When the Co_C defect in diamond (C) (charge -2, spin 3/2, about Td symmetry, nucleus: C with 4 C at 1.52 to 1.54 Å, 5.06 Å from the atom with the most spin, mean of 12 alike) is calculated with DFT-HSE06, the A_iso(¹³C) is 0.74 MHz, the ¹³C anisotropic hyperfine parameter b (A∥ = a + 2b) is 0.23 MHz, the Voronoi atomic spin population ρ is 0.003 electrons and the PAW-sphere p spin population of the atom is 0.002 electrons.